DFT results

crystal; symmetry; case; theory; fraction of the mode's kinetic energy on one N atom 1.66 Å from the defect Be atom; fraction of the mode's kinetic energy on one N atom 1.67 Å from the defect Be atom; KE(defect Be)/KE(mode); fraction of the mode's kinetic energy on one N atom 1.71 Å from the defect Be atom; higher of the kinetic energy distribution (KED) fractions for the 2 gallium atoms 2.26 Å from the defect's beryllium; lower of the kinetic energy distribution (KED) fractions for the 2 gallium atoms 2.26 Å from the defect's beryllium
wurtzite gallium nitride; P6_3mc, hexagonal; Be_i-Mg_Ga, charge +1, Cs symmetry, local vibrational mode: the 6th highest of 8, in a phonon gap; DFT (r2SCAN); 0.29; 0.28; 0.15; 0.08; 0.05; 0.04